Li4CuNi3O8 [C2/m] by r²SCAN+U → formation enthalpy -1.42 eV/atom
Pd3Ga2 [R-3m] by r2SCAN → formation enthalpy -0.61 eV/atom
ZnInP [R-3m] by r2SCAN → formation enthalpy -0.15 eV/atom
ordered CsAuSe<sub>0.5</sub>S<sub>0.5</sub> [Amm2] by r²SCAN+rVV10 → formation enthalpy -0.87 eV/atom
BaSrCa2Se4 [P2/m] by r²SCAN+rVV10 → formation enthalpy -2.33 eV/atom
lanthanum zirconium arsenide (LaZrAs) [P4/nmm] by r²SCAN+rVV10 → formation enthalpy -1.15 eV/atom
Sc<sub>6</sub>Pd<sub>5</sub>Ga intermetallic [Cmmm] by r2SCAN → formation enthalpy -0.86 eV/atom
Tl2CeAg2S4 (thallium cerium silver sulfide) [C2/m] by r²SCAN+rVV10 → formation enthalpy -0.90 eV/atom
MgNiFeO(PO4)2 [Pnma] by r²SCAN+U → formation enthalpy -2.18 eV/atom
CuBi<sub>2</sub> intermetallic [C2/m] by r²SCAN+rVV10 → formation enthalpy 0.14 eV/atom
Co<sub>2</sub>ScB<sub>2</sub>C [I4/mmm] by r2SCAN → formation enthalpy -0.42 eV/atom
ordered K<sub>0.625</sub>Na<sub>0.375</sub>I [R-3m] by r²SCAN+rVV10 → formation enthalpy -1.60 eV/atom
C<sub>14</sub>H<sub>28</sub>CoN<sub>2</sub>O<sub>12</sub> [P-1] by r²SCAN+U+rVV10 → formation enthalpy -0.63 eV/atom
magnesium platinum oxide (Mg<sub>2</sub>PtO<sub>4</sub>) [Imma] by r2SCAN → formation enthalpy -2.00 eV/atom
ZrRb<sub>2</sub>Br<sub>4</sub>F<sub>2</sub> [C2/m] by r²SCAN+rVV10 → formation enthalpy -2.46 eV/atom
LiScPd<sub>2</sub> intermetallic [P4/mmm] by r2SCAN → formation enthalpy -0.74 eV/atom